Calculations on [V(C2H5NO2)(OH)(H2O)4]²⁺(aq) (octahedral, triplet, ligand bound by 1 carboxyl O, protonated at amine N; ligand, in any protonation state: glycinate) with ωB97M-V/SMD//B3LYP-D4 with no outer waters yield a Wiberg bond order from V to the ligand's carboxyl O of 0.44, a Wiberg bond order from V to hydroxide of 0.90, a lowest Wiberg bond order from V to water of 0.26 and a highest Wiberg bond order from V to water of 0.32.